Simulation summary

compound & case & method & remark & log₁₀[p_vap(25 °C)/Pa] & log₁₀[p_vap(250 °C)/Pa] & log₁₀[p_vap(300 °C)/Pa] & log₁₀[p_vap(350 °C)/Pa] & subl. temp. (VP = 1 mmHg) [K] \\
\hline
solid Au2(C10H17N2)2 (C10H17N2 has SMILES CC1(C)CC2CC(C)(C)[N-]C2=N1) & molecular crystal, space group Pbca, 4 formula units per primitive cell & PBE0-D4//rev-vdW-DF2 & the same calculation in rev-vdW-DF2 missed its lab check on differences between like compounds; melting and decomposition are ignored; this method overstates metal-organics' vapor pressures, on average over tenfold & -8.3 & 2.4 & 3.7 & 4.7 & 512 \\